Q: What does PBEsol give for substitutional lutetium on the tin site in A15 Ta3Sn (1 out of 8)?
A: The substitutional energy is 1.49 eV.

Task: estimate the PBEsol result for substitutional gold on the aluminum site in B2 ruthenium monoaluminide (Pm-3m) (1 out of 16).
Answer: substitutional energy 2.61 eV

Q: What does PBEsol give for substitutional tellurium on the sulfur site (next to 1 Mo and 2 Nb) in a sheet of NbMoS2Se2 (1 out of 12)?
A: The substitutional energy is 1.15 eV.

Q: What does r2SCAN give for substitutional molybdenum on the vanadium site (site 2 of 3) in trigonal Ba5V5O14 (P-3m1) (1 out of 5)?
A: The substitutional energy is 2.56 eV.

Task: estimate the HSE06 result for substitutional chromium on the manganese site (site 1 of 2) in rhombohedral Mn2FeTaO6 (R3) (1 out of 8) (remark: doubtful: it includes the strain energy of another functional's geometry).
Answer: substitutional energy -0.03 eV

Task: estimate the HSE06 result for substitutional germanium on the silicon site (4-fold site) in monoclinic Zr2NiSi2 (C2/m) (1 out of 12).
Answer: substitutional energy 0.35 eV

Task: estimate the PBEsol result for Sb substituting for Sn in Sc2Pd2Sn (P4/mbm) (1 in 6) (remark: doubtful).
Answer: substitutional energy -0.10 eV

Task: estimate the PET-OMat-S (machine-learned potential) result for substitutional aluminum on the platinum site in hexagonal LaPtAs (P6_3/mmc) (1 out of 8).
Answer: substitutional energy 1.76 eV

Q: What does PET-MAD-S 1.6 (machine-learned potential) give for substitutional antimony on the germanium site (site 1 of 4) in trigonal Ge4Si5C3 (P3m1) (1 out of 12)?
A: The substitutional energy is 0.97 eV.

Task: estimate the PBEsol result for Fe substituting for Rh in RhAs3 (Im-3) (1 in 8).
Answer: substitutional energy 0.83 eV

Q: What does AM05 give for substitutional magnesium on the indium site in tetragonal In4PAsSb2 (I-42m) (1 out of 16) (remark: doubtful: it includes the strain energy of another functional's geometry)?
A: The substitutional energy is -0.01 eV.

Q: What does rev-vdW-DF2 give for substitutional sulfur on the tellurium site in rhombohedral GaBiTe2 (R-3m) (1 out of 14) (remark: doubtful: it includes the strain energy of another functional's geometry)?
A: The substitutional energy is -0.30 eV.

Task: estimate the PBEsol result for substitutional lead on the barium site (site 2 of 2) in monoclinic Ba2BiNbO6 (C2/c) (1 out of 8).
Answer: substitutional energy 4.01 eV

Task: estimate the PET-OMat-S (machine-learned potential) result for Al substituting for B (site 1 of 6) in B8N3P4As (Pmm2) (1 in 32).
Answer: substitutional energy -0.12 eV

Q: What does PET-OMat-S+D3(BJ) (machine-learned potential) give for substitutional nitrogen on the selenium site (site 2 of 4) in monoclinic BiSb3Se4Te2 (Cm) (1 out of 12)?
A: The substitutional energy is 2.24 eV.

Q: What does HSE06 give for substitutional niobium on the titanium site in tetragonal TiRuAl5 (P4/mmm) (1 out of 4)?
A: The substitutional energy is 0.14 eV.